{"formula": "In6Ga2As5Sb3", "sg": "No. 6", "case": "Si_As defect (site 3 of 5), 1 in 10", "xc": "DFT-r2SCAN", "lattice parameter a [Å]": 8.708, "lattice parameter b [Å]": 4.320, "lattice constant c [Å]": 12.44, "mean distance between the dopant and its 4 nearest neighbours [Å]": 2.585, "volumetric strain based on volume per atom [%]": -0.535}